Task: estimate the DFT-HSE06 result for a barium–nitrogen defect pair (Ba$_\text{Hf}$–N$_\text{O}$) in monoclinic HfO$_2$ (space group P2$_1$/c) (in its lowest form at each charge) (remark: not checked against measurements).
Answer: change in formation energy at a hydrostatic volume change of -1.5% (charge +3, Fermi level at the valence band top) 316 meV, change in formation energy at a hydrostatic volume change of +1.5% (charge +3, Fermi level at the valence band top) -366 meV, change in formation energy at -2% biaxial strain in the (001) plane (charge +3, Fermi level at the valence band top) 447 meV, change in formation energy at +2% biaxial strain in the (001) plane (charge +3, Fermi level at the valence band top) -710 meV, change in formation energy at -1% strain under uniaxial stress along [100] (charge +3, Fermi level at the valence band top) 17 meV and change in formation energy at +1% strain under uniaxial stress along [100] (charge +3, Fermi level at the valence band top) -53 meV

Q: What does HSE06 ΔSCF on r²SCAN+rVV10 geometries give for a Cl atom (bonded to 2 Zn of the surface) of the adsorbed product of the step SiCl3* → SiCl2* + Cl* (earlier: Si2Cl6 dissociates at its bond to SiCl3; SiCl3 = trichlorosilyl) on bare wurtzite ZnO(10-10) (coverage 0.75 per nm²) (remark: not checked against measurements; the product may have lower forms)?
A: The core-level Cl 2p3/2 binding-energy shift (relative to Cl bonded to Si in gaseous Si2Cl6) is -3.12 eV.

Q: What does HSE06//r²SCAN+rVV10 give for the Br-capped Si(100)-(2×1) dimer surface, one Br per dimer atom, after F substitution of 6.8 Br per square nanometre (1.18 nm² cell) (remark: r2SCAN+rVV10 missed its lab check on level shifts)?
A: The highest occupied level of the slab's upper half (relative to vacuum) is -7.08 eV and the lowest unoccupied level of the slab's upper half (relative to vacuum) is -5.41 eV.

Q: What does r²SCAN with half a core hole give for an O atom (of a hydroxyl; neighbours Zn at 2.01 Å (which has 4 O), Zn at 2.14 Å (4 O), In at 2.49 Å (6 O); H at 0.976 Å; 0.98 Å from the defect) at interstitial H (charge +1; as a hydroxyl; nearest metals Zn at 2.4 Å, Zn at 2.4 Å, Zn at 2.6 Å, Zn at 2.6 Å and In at 2.7 Å) in amorphous InZnO_x (In/Zn = 1/5) (1 eV broadening, energy scale calibrated to ZnO's measured peak) (remark: such values missed their lab check; a learned potential made the glass)?
A: The onset of the O K-edge absorption (where the cross-section reaches 0.25 Mb) is 533.63 eV, the centroid of the O K-edge absorption (over 528 to 548 eV) is 539.37 eV, the peak energy of the O K-edge absorption (1st of 2 peaks) is 538.0 eV and the peak energy of the O K-edge absorption (2nd of 2 peaks) is 544.2 eV.

Q: What does DFT-PBEsol give for the band of the bend of OH bonded to Al (2 modes per cell) at the reacting site after the step O-H* + HfCl4 → O-HfCl3* + HCl on AlN(10$\bar{1}$0) surface with each top-layer Al capped by one OH and each top-layer N by one H (0.9 nm² cell) (remark: not checked against measurements; the product may have lower forms; rough, from few k-points)?
A: The infrared intensity (per cell, summed over both in-plane directions) is 570 km/mol.

Task: estimate the rev-vdW-DF2 result for the dissociation of adsorbed SiHCl$_3$ into adsorbed SiHCl$_2$ and Cl on the Br-covered, Si-terminated NbSi$_2$(10$\bar{1}$2) surface (6.5 Br nm⁻²) (1.53 nm² cell) (remark: not checked against measurements; the surface itself rearranges).
Answer: reaction energy (each species adsorbed separately) 0.69 eV

Task: estimate the DFT-HSE06 result for zinc and molybdenum co-doped tetragonal-phase ZrO$_2$ (P42/nmc), at 6.25% and 6.25% of cation sites, respectively (stress-free, one quasi-random Zr28Zn2Mo2O64 cell) (remark: the same calculation in r2SCAN+rVV10 missed its lab check; the tetragonal cell is distorted, and is tetragonal only on average; the cell is held, and may deform if free).
Answer: mean static permittivity (at fixed strain) 36.4, lowest principal static permittivity (at fixed strain) 21.1, middle principal static permittivity (at fixed strain) 39.6 and highest principal static permittivity (at fixed strain) 48.5

Task: estimate the ωB97X-D3(BJ) result for the reactant complex of the gas-phase ligand exchange Rh(CH3)Cl2 + Al(CH3)3 → Rh(CH3)2Cl + Al(CH3)2Cl (triplet).
Answer: Al-Cl distance (bond that the reaction forms) 3.75 Å and Al-Cl Mayer bond order (bond that the reaction forms) 0.00

Q: What does RPBE give for a regular Si-N bond near the interface of Si4O5N2 on Si(001) (0.9 Å into the Si from interface 1, total charge 0, reaction: Si-N + H2O → Si-OH + H-N) (remark: one path at one site in one model; an end point may not be fully relaxed; not checked against measurements)?
A: The forward barrier is 4.09 eV, the reverse barrier is 2.14 eV and the reaction energy (final less initial state) is 1.95 eV.

Q: What does RPBE//r²SCAN+rVV10 give for the removal of one surface atom as NbI(g) on I/Nb(110) with 9.8 I atoms nm⁻² adsorbed on the originally clean surface (0.92 nm² cell) (remark: not checked against measurements; a rebuilt layer, which a real surface needn't reach; an upper bound)?
A: The removal energy (at the easiest site found, with any ligands taken from the surface) is 4.86 eV.

Task: estimate the transition-state theory on r²SCAN+rVV10 result for the etch step HCl(g) → Cl (on 1 Ga) + H (on 1 O) (HCl splitting its H-Cl bond, starting over Ga and O) on fluorinated β-Ga$_2$O$_3$(010) (2.9 nm⁻² terminal F, 8.7 nm⁻² bridging F) (1.37 nm² cell) (remark: not checked against measurements; the surface is metastable, as it has a lower form).
Answer: log10 of the rate of crossing the barrier in s⁻¹ (from the gas at 1 Torr, per free site, 600 °C) 4.0, log10 of the rate constant of crossing the barrier in s⁻¹ (from the adsorbed state, 25 °C) 5.3, log10 of the rate constant of crossing the barrier in s⁻¹ (from the adsorbed state, 250 °C) 8.4 and log10 of the rate constant of crossing the barrier in s⁻¹ (from the adsorbed state, 600 °C) 10.1

Task: estimate the DFT-PBEsol result for polar o-Hf$_{0.5}$Zr$_{0.5}$O$_2$ with 12.5% of the cations replaced by Ho and 3.12% of the O sites left vacant as compensation (stress-free, one quasi-random Hf14Zr14Ho4O62 cell) (remark: not checked against measurements).
Answer: mean optical permittivity 5.15

Q: What does r²SCAN+rVV10 give for the etch step *InF + F2(g) → *InF-F + F (on 1 As), where F is shared with In (F2 splitting its F-F bond; once the site has reacted with 1 F2) on adsorbate-free InAs(110) (1.57 nm² cell)?
A: The length of the new In-F bond in the product is 2.23 Å.

Q: What does ωB97X-D3(BJ) give for the product complex of the gas-phase abstraction Ir(EtCp)(CO)2 + O → Ir(cyclo[C(CHCH3)CHCHCHCH])(CO)2 + OH (triplet)?
A: The C-H distance (bond that the reaction breaks) is 4.32 Å, the C-H Mayer bond order (bond that the reaction breaks) is 0.00, the O-H distance (bond that the reaction forms) is 0.97 Å and the O-H Mayer bond order (bond that the reaction forms) is 0.97.

Q: What does HISS give for an O vacancy near the interface of amorphous La2O3 on amorphous SiO2 (2.9 Å into the amorphous La2O3 from interface 2, at a site bonded to 4 La, Fermi level at the VBM of amorphous La2O3, against O2 molecules) (remark: one site in one model; includes a wider rearrangement of the stack; the carrier is trapped on other atoms nearby; not converged with the cell's size; not checked against measurements)?
A: The formation energy (charge +1) is 1.56 eV.

Task: estimate the B3LYP-D4/C-PCM result for the aqueous cleavage of the W-O bond of WO2(OH)-OWO2OH (a cluster model of WO3) by H2SO4 (3 further explicit waters, etchant at 1 mol/L, its parts already together, a path on which the metal first binds the new group) (remark: this method missed its lab check; the metal has fewer neighbors than in many solids, so may react far more easily than its film; the metal may hold too few waters; ωB97M-V's barriers on metals are below measured ones; forms with a further bridge, which can be much lower, were left out).
Answer: Gibbs energy rise at 25 °C (between the two points that set ωB97M-V's barrier) 40.0 kJ/mol

Q: What does DFT-HSE06 give for interstitial As in zinc-blende GaP (space group F-43m) (in the lowest form on its migration path) (remark: a rival form or path lies close; not checked against measurements)?
A: The lowest principal value of the elastic dipole (positive if it expands the crystal) (charge +1, Fermi level at the valence band top) is 9.1 eV, the middle principal value of the elastic dipole (positive if it expands the crystal) (charge +1, Fermi level at the valence band top) is 12.6 eV and the highest principal value of the elastic dipole (positive if it expands the crystal) (charge +1, Fermi level at the valence band top) is 23.8 eV.

Q: What does r²SCAN molecular dynamics give for the recoil ejection of N from the surface of bare θ-TaN(0001), ending in Ta (kick along the outward normal to the N atom, which has 6 N-Ta bonds to the surface and lies 1.47 Å below the highest atom, 0.89 nm² cell at 0 K, one trajectory after a recoil of 11.13 eV)?
A: The magnetic moment within the N's atomic spheres (at 4.48 fs) is 0.00 μB, the magnetic moment within the N's atomic spheres (at 9.9 fs) is 0.00 μB, the magnetic moment within the N's atomic spheres (at 15.7 fs) is 0.00 μB, the magnetic moment within the N's atomic spheres (at 21.99 fs) is 0.00 μB, the magnetic moment within the N's atomic spheres (at 26.33 fs) is 0.00 μB and the magnetic moment within the N's atomic spheres (at 31.66 fs) is 0.00 μB.

Q: What does HSE06 on r²SCAN+rVV10 geometries give for a free-standing (001) film of 6 cation layers cut from non-polar orthorhombic (Pbcn) ZrO2 (indexed on a 5.0 × 5.6 × 5.2 Å cell, with 1 H2O taken up on each face per 28 Å² cell) (remark: not checked against measurements; the Pbcn crystal isn't quite a minimum; it may have no barrier to the lower form; only metastable)?
A: The energy relative to the bulk monoclinic (P21/c) phase and free H2O at 0 K is 312.3 meV per cation.

Q: What does LAK on r²SCAN geometries give for a Zn atom (bonded to 4 O; 3.11 Å from the defect) at interstitial H (charge -1; as a hydroxyl; nearest metals Ga at 2.5 Å, In at 2.7 Å, In at 3.0 Å, Ga at 3.1 Å and Zn at 3.1 Å) in amorphous InGaZnO_x (In/Ga/Zn molar ratio 1/2/1) (remark: such values missed their lab check; a learned potential made the glass; it may ionize in a larger cell; metals trap two of the electrons, and in HSE06 such forms are almost never as stable as charge +1)?
A: The quadrupole coupling C_Q of ⁶⁷Zn is -22.3 MHz.

Task: estimate the ωB97M-V/C-PCM//B3LYP-D4 result for the wet-etch step in which HF in water breaks the Si-O bond of the SiO$_2$ cluster model SiF$_3$-OSiH$_3$ (2 further explicit waters, etchant at 1 mol/L, associative path) (remark: this method missed its lab check; the change with temperature is unreliable).
Answer: log10 of the Eyring rate per bond in s⁻¹ (80 °C, 1 mol/L of etchant) 2.5

Task: estimate the rev-vdW-DF2 result for the band of the bend of OH bonded to Si and Zn (one mode per cell) at the reacting site before the step Zn-O-H* + HfCl4 → Zn-O-HfCl3* + HCl (earlier: ZnMe2 binds at O-H and loses Me as CH4, then H2O replaces the grafted group's Me with OH, releasing CH4) on α-cristobalite SiO$_2$(101) surface with 4.9 single silanol groups per nm² (1.6 nm² cell) (remark: not checked against measurements).
Answer: infrared intensity (per cell, field normal to the surface) 24 km/mol

Q: What does r²SCAN+rVV10 give for a polar Pca2_1 Hf$_{0.5}$Zr$_{0.5}$O$_2$(001) slab between the Ti faces of two TiN(111) electrodes shorted together (8 cation planes thick, ordered alloy, rock-salt TiN strained to fit the film, abrupt single-domain model, polarization counted from cubic fluorite, with Hf in place of all the outermost cations at its top interface, polarized toward the top interface) (remark: not checked against measurements)?
A: The out-of-plane zero-field polarization of the structure in the film's middle (counted from cubic fluorite) is 54.5 μC/cm², the electric displacement field in the film's middle is 54.7 μC/cm², the out-of-plane strain in the film's middle (relative to the bulk at the same in-plane lattice) is -0.2 % and the mean out-of-plane polar cation-anion offset in the bulk is 0.29 Å.

Q: What does LDA on r²SCAN+rVV10 geometries give for the 7-cation-layer free-standing (0001) slab of hexagonal wurtzite GaN (P63mc) (2×2 cell, with 3 × (OH⁻ added on the positive face and H⁺ added on the negative face), doped with 1 In for Ga per 35 Å² cell, dopants in the middle layers) (remark: not checked against measurements)?
A: The solution energy (taking up wurtzite InN and giving off wurtzite GaN) is 0.375 eV per In.